Calculated properties

ordered In0.25Ga0.75Te0.5Se0.5 [Cm] by SevenNet-l3i5+D3(BJ) (machine-learned potential) (remark: without LO-TO splitting) -> maximum zone-center phonon frequency (no LO-TO splitting) 258 1/cm